free-standing single-layer graphene, one impact of a neutral 25 eV Xe atom, incident along the normal, aimed at a point 0.1 Å from the highest C atom, on a line that passes 0.10 Å from C at the top and 1.36 Å from C at the top, slab at 0 K, at the moment of the greatest force on the projectile | PBEsol on r²SCAN geometries (remark: not checked against measurements; one trajectory, not a mean) | potential energy relative to the slab at rest and the projectile at infinity: 8.09 eV
a free-standing (101) film of 8 cation layers cut from polar orthorhombic (Pca21) ZrO2, polar axis c, with 3 × (O added as a peroxide) on each face per 37 Å² cell | LDA on r²SCAN+rVV10 geometries (remark: not checked against measurements; includes the effect of the field from its faces' net charge; the bare film is only metastable) | oxygen adsorption energy E_ads per adatom in the peroxo configuration, with respect to the clean film and O2 (exothermic if negative): -0.154 eV